Q: What does DFT (r2SCAN) give for a regular As-As bond near the Al2O3/As-terminated In0.5Ga0.5As(001) interface (1.2 Å into the In0.5Ga0.5As from interface 1, the upper As-terminated (001) face of In0.5Ga0.5As against Al2O3, at a site bonded to 1 As + 1 Ga + 1 In) (remark: one site in one model; shallow levels aren't counted)?
A: The stable charge from the valence band maximum to the conduction band minimum of In0.5Ga0.5As is 0.00 e.